DFT results

Formula	Case	Functional	Remark	+4/0 CTL referenced to the VBM of amorphous La₂O₃ [eV]
near-interfacial V_O defect containing 2 added H atoms, a-La₂O₃ on a-SiO₂	z = 1.6 Å into amorphous SiO₂, with z = 0 at interface 1	r²SCAN	one site in one model; the passivant doesn't stay bonded at the defect; the defect moves or rebonds away from this site; an unsure charge correction; its depth differs with its charge; the same calculation in HSE06 missed its lab check	2.10